Q: What does r²SCAN give for Ca3 Mg1 O8 Ti2 (space group P2$_{1}$/c)?
A: The G is 47 GPa and the Young's modulus (Y) is 122 GPa.

Task: estimate the PBEsol result for B1 Ir2 Zn2 (space group P4/mbm).
Answer: G 74 GPa and Young's modulus (Y) 200 GPa

Q: What does r2SCAN+rVV10 give for Mg6NbSb2N9 (space group C2/m)?
A: The G is 137 GPa and the Young's modulus (Y) is 327 GPa.

Q: What does r2SCAN+rVV10 give for F6 Hg2 Sb1 (space group P-1)?
A: The G is 8 GPa and the Young's modulus (Y) is 21 GPa.

Task: estimate the r2SCAN+rVV10 result for As1 Nb1 (space group I4$_{1}$md).
Answer: G 99 GPa and Young's modulus (Y) 250 GPa

Task: estimate the r²SCAN result for Ba3Al12S20 (space group Pm).
Answer: G 22 GPa and Young's modulus (Y) 54 GPa

Task: estimate the r²SCAN result for FeNi24Ga7 (space group Pm-3m).
Answer: G 93 GPa and Young's modulus (Y) 243 GPa

Q: What does r2SCAN+rVV10 give for K2 O10 S3 (space group P-1)?
A: The G is 10 GPa and the Young's modulus (Y) is 25 GPa.

Task: estimate the r²SCAN result for Os1 Ru3 Si2 Zr2 (space group R3m).
Answer: G 112 GPa and Young's modulus (Y) 292 GPa

Q: What does r²SCAN give for Ag1 Cd10 Gd1 O8 S4 (space group P1)?
A: The G is 20 GPa and the Young's modulus (Y) is 55 GPa.

Q: What does r2SCAN+U give for Ca3 Co2 Ge3 O12 (space group Ia-3d)?
A: The G is 67 GPa and the Young's modulus (Y) is 174 GPa.

Task: estimate the r²SCAN result for Ag2SiSeS2 (space group Cmc21).
Answer: G 15 GPa and Young's modulus (Y) 40 GPa

Q: What does r2SCAN+U give for Ge1 O6 V2 (space group P4$_{2}$/mnm)?
A: The G is 141 GPa and the Young's modulus (Y) is 358 GPa.

Task: estimate the r2SCAN+rVV10 result for Pt1 Se2 Tl6 (space group R-3).
Answer: G 10 GPa and Young's modulus (Y) 28 GPa

Q: What does r²SCAN give for Al2 Li1 Rh1 (space group Fm-3m)?
A: The G is 66 GPa and the Young's modulus (Y) is 169 GPa.

Q: What does PBEsol give for NiHf8C4S8 (space group P3m1)?
A: The G is 37 GPa and the Young's modulus (Y) is 97 GPa.